According to HSE06+D3, a two-dimensional crystal of monoclinic PtSe2Br2 (C2/m, no. 12) (3 monolayers) has an average nearest-neighbor distance of 2.428 Å, a height difference Δz between the highest and lowest atoms of 19.11 Å and an avg. interlayer spacing of 7.222 Å.
According to r2SCAN, tetragonal Y2NBi(100) (P4/nmm, no. 129) (6.8 Å thick film) has an average nearest-neighbor distance of 2.477 Å, a film thickness t from the outermost nuclear positions of 4.781 Å and a minimum distance between any two atoms of 2.126 Å.
According to PBEsol, tetragonal DyFe4Si2(100) (P4_2/mnm, no. 136) (3.5 Å thick film) has an average nearest-neighbor distance of 2.272 Å, a film thickness t from the outermost nuclear positions of 3.017 Å and a minimum distance between any two atoms of 2.190 Å.
At the r2SCAN level, hexagonal Mg2IrAl3(10-10) (P6_3/mmc, no. 194) (4.5 Å thick film) shows an average nearest-neighbor distance of 2.700 Å, a film thickness t from the outermost nuclear positions of 3.078 Å and a minimum distance between any two atoms of 2.604 Å.